Mn3Ge (space group Pm-3n), -1% uniaxial strain along [001] by DFT-PBEsol => DOS within ~0.2 eV of E_F 1.414 states/eV per atom, spin polarization near E_F 40.05 %, largest single-site spin moment (m_max) 0.764 Bohr magnetons, ΔE vs. the undeformed cell 1.104 meV/atom, uniaxial stress σ (positive in tension) -2.813 GPa [experiment: unstrained Mn3Ge (D0_19, P63/mmc): ordered moment = 2.4 μB (for Mn, 77 K, composition Mn3.4Ge)]